Fe3Co (Cmmm), +0.8% uniaxial strain along [100] by PBEsol -> longest distance from Fe to its first shell of neighbours 2.435 Å, mean transverse strain -0.274 %
orthorhombic Fe2CoNi (#47), biaxially strained by +1% in the (001) plane by LDA -> longest distance from Fe to its first shell of neighbours 2.458 Å, strain normal to the (001) plane -0.510 %
orthorhombic iron distannide (#69), uniaxially strained by +1% along [001] by PBEsol -> longest distance from Fe to its first shell of neighbours 2.764 Å, mean transverse strain -0.176 %
monoclinic MnFe3B4 (#6), biaxially strained by -1% in the (001) plane by PBEsol -> longest distance from Fe to its first shell of neighbours 2.146 Å, strain normal to the (001) plane 1.133 %
monoclinic FeNi4 (#12), uniaxially strained by -0.8% along [100] by PBE -> longest distance from Fe to its first shell of neighbours 2.518 Å, mean transverse strain 0.202 %
monoclinic Fe3Ni3C2 (#5), uniaxially strained by -4.5% along [001] by PBEsol -> longest distance from Fe to its first shell of neighbours 1.885 Å, mean transverse strain 1.678 %
orthorhombic FePtNi2 (#51), uniaxially strained by -2.4% along [100] by PBEsol -> longest distance from Fe to its first shell of neighbours 2.766 Å, mean transverse strain 0.717 %
orthorhombic MnFe2PdB2 (#35) by PBEsol -> longest distance from Fe to its first shell of neighbours 2.795 Å
monoclinic Sb2RuFeO6 (#12), pressurized to 5 GPa by PBE -> longest distance from Fe to its first shell of neighbours 2.008 Å, change in volume -4.109 %
orthorhombic Fe3Co3Pb2C2 (#47), biaxially strained by +0.5% in the (100) plane by PBEsol -> longest distance from Fe to its first shell of neighbours 1.946 Å, strain normal to the (100) plane -0.323 %
orthorhombic NaLiFe2F6 (#38), uniaxially strained by +2% along [001] by PBEsol -> longest distance from Fe to its first shell of neighbours 2.078 Å, mean transverse strain -0.627 %
monoclinic Fe4Ni (#12), biaxially strained by +3% in the (100) plane by PBE -> longest distance from Fe to its first shell of neighbours 2.706 Å
FeNiSi2 (P21), -1.5% biaxial strain in the (001) plane by PBE -> longest distance from Fe to its first shell of neighbours 2.818 Å, strain normal to the (001) plane 1.289 %
orthorhombic FeCoB (#69) by PBEsol -> longest distance from Fe to its first shell of neighbours 2.656 Å
Fe2PtNi (Cmmm), +1.5% biaxial strain in the (010) plane by PBEsol -> longest distance from Fe to its first shell of neighbours 2.647 Å, strain normal to the (010) plane -1.465 %
monoclinic NaFeSn2O6 (#15), biaxially strained by -0.8% in the (001) plane by r2SCAN (remark: not the ground state) -> longest distance from Fe to its first shell of neighbours 2.089 Å, strain normal to the (001) plane 0.888 %